* Sr₂₁B₆N₂₀ (Pm, monoclinic): r²SCAN energy of formation -1.00 eV/atom
* Hf2Zr4AgHg (Pmmm): r2SCAN+rVV10 bulk modulus 115 GPa
* ErPt (Pnma), no spin: r²SCAN volume 21.2 Å³/atom
* ordered Sr₀.₅Ca₀.₅O₂ (C2/m, monoclinic): HSE06 calculated least direct gap 5.22 eV
* Cu₃As (I4/mmm, tetragonal): r²SCAN density 8.60 g/cm³, energy above competing phases 83 meV/atom, cohesive energy 3.56 eV/atom, states at Fermi level 0.38 per eV per atom; vs lab value: Cu3As (hexagonal): density = 8 g/cm³
* TaNbSi4 (P6422): r²SCAN volume 14.5 Å³/atom
* ScMgPd₂ (Fm3̄m, cubic), V_Pd× center, Pd-rich conditions: r²SCAN defect formation energy 1.76 eV
* Y₃Ni₈ (Im3̄m, cubic): r²SCAN largest atomic moment 0.42 μB, magnetisation 0.11 T, size of the spin polarisation at Fermi level 46 %, lead of parallel spins over the best other order 4 meV per magnetic atom
* ZrTa₁₁Ge₂₄ (C222, orthorhombic): r²SCAN energy of formation -0.23 eV/atom
* KTi5O8 (Cm): r²SCAN shear modulus 45 GPa, Young's modulus 119 GPa
* Li₄CaGd₂Al₂N₆ (C2/m, monoclinic): r²SCAN bulk modulus 116 GPa
* SrPd₅Pt₃TlSi₈ (P1, triclinic): r²SCAN energy of formation -0.61 eV/atom
* CsTlBr₄ (P2₁/c, monoclinic): DD-RSH-CAM with spin-orbit coupling calculated excess of the least direct gap over the band gap by DD-RSH-CAM 0.00 eV
* Ba₂V₂O₇ (P1̄, triclinic): a fit to the RPA's screening (on r2SCAN's bands) inverse range of the screening 1.34 Å⁻¹
* ordered CsDySe₀.₅S₁.₅ (R3̄m, rhombohedral): r2SCAN+rVV10 shear modulus 28 GPa, Young's modulus 70 GPa
* Ti₃Au₂C₂ (R3̄m, rhombohedral): PBEsol density 10.19 g/cm³, energy above competing phases 0 meV/atom, states at Fermi level 0.45 per eV per atom
* Ni3SiBi2 (P63/mmc): r²SCAN net moment 0.00 μB/atom
* Bi₂₀Se₃ (P3̄m1, trigonal): r2SCAN+D4 density 9.11 g/cm³, energy above competing phases 16 meV/atom, states at Fermi level 0.13 per eV per atom
* Ti₃Pt₄Sb₄ (I4̄2m, tetragonal): r2SCAN+rVV10 energy of formation -0.85 eV/atom
* InGaTe3 (Cc), (10-1) surface: r2SCAN+rVV10 surface energy 0.45 J/m2
* Al₂Hf₂O₇ (Fd3̄m, cubic): r²SCAN shear modulus 145 GPa, Young's modulus 366 GPa
* Be3N2 (P63/mmc): r²SCAN bulk modulus 223 GPa
* CaAuAs (P63/mmc): r²SCAN density 7.72 g/cm³, energy above competing phases -122 meV/atom, cohesive energy 3.78 eV/atom, states at Fermi level 0.03 per eV per atom
* TiMnFeCo(111) surface (F4̄3m, cubic): r²SCAN surface energy 2.36 J/m2
* Cu2CdGeO4 (C2/c), (001) surface: r²SCAN ionization energy 4.86 eV
* PaZr₄Ti₂MoSe₁₆ (C2/m, monoclinic): HSE06 calculated band gap 1.08 eV
* CeC (Fm-3m): r²SCAN net moment 0.00 μB/atom
* Pb₂PdMoO₆ (P2₁/m, monoclinic): HSE06 calculated band gap 2.69 eV
* Cu₃Cd₂Al₃Te₆Se₂ (P2, monoclinic): DD-r2SCANH with spin-orbit coupling excess of the least direct gap over the band gap by DD-r2SCANH 0.00 eV
* Bi₁₆AuZr₁₅O₅₆ (P1, triclinic): r²SCAN energy of formation -2.46 eV/atom
* Y₃MnSi₅ (P6̄2m, hexagonal): r²SCAN net moment 0.32 μB/atom
* Ti₄MoN₄ (I4/m, tetragonal), face: (0 0 1): r²SCAN share of the equilibrium shape on {001} 34 %